DFT results

ordered In0.5Al0.5P (I-42d, tetragonal), +3% biaxial strain parallel to (001) by HSE06 hybrid DFT → lowest optical phonon at the zone centre (negative if imaginary) 89.56 cm⁻¹
Rb2ZnGeS4 (I-42m) by HSE06 hybrid DFT → lowest optical phonon at the zone centre (negative if imaginary) 43.66 cm⁻¹
Zr2TaRu6Al3 (Cmmm, orthorhombic), cell parameters taken from Zr2TaRu6In3 by r2SCAN meta-GGA → lowest optical phonon at the zone centre (negative if imaginary) 86.25 cm⁻¹
TaV2 Laves phase (Fd-3m, cubic), ε_[110] = -3%, uniaxial by HSE06 hybrid DFT → lowest optical phonon at the zone centre (negative if imaginary) 123.5 cm⁻¹